First-principles data

clean Si(111)-(2×2) with adatoms, reaction GaCl3(g) → GaCl2* + Cl* (dissociative adsorption; GaCl2 goes to the Si rest atom and Cl to the Si adatom) at an adatom and the nearest rest atom (bare Si and bare Si), in-plane supercell area 1.54 nm²
functional: r2SCAN+rVV10
ZPE contribution to the adsorption energy of the precursor state before reaction: 0.02 eV
zero-point energy correction to the reaction energy from the separated reactants to the product: 0.05 eV

otherwise H-covered Ge(001) with a (2×1) reconstruction, reaction B2H6(g) → BH3* + BH3(g) (dissociative adsorption; one BH3 stays on the Ge atom) at the two atoms of one dimer (bare Ge and bare Si), in-plane supercell area 2.56 nm²
functional: r2SCAN+rVV10
ZPE contribution to the adsorption energy of the precursor state before reaction: 0.02 eV
zero-point vibrational energy (ZPVE) correction to the reaction energy between separated reactants and separated products: -0.19 eV